{"formula": "Rh2In3", "sg": "P-3m1", "case": "(0001) slab, t_film = 10.9 Å", "xc": "r2SCAN+SOC", "calculated E_gap [eV]": 0.00}